Q: What does r²SCAN+U give for Ba4 Cr1 Ni3 O28 P8 (P1, No. 1)?
A: The volume is 13 Å³ per atom.

Task: estimate the r2SCAN result for NaSr4SnSe3S (Pmmn).
Answer: bulk modulus 37 GPa

Q: What does HSE06 with spin-orbit coupling where it matters, averaged at 300 K, over all directions give for CdBeTe2 (I-42d)?
A: The mean hole mass in HSE06 is 0.49 mₑ.

Q: What does r2SCAN give for Ga1 Hf3 N3 Th2 (Cmcm, No. 63)?
A: The bulk modulus is 164 GPa.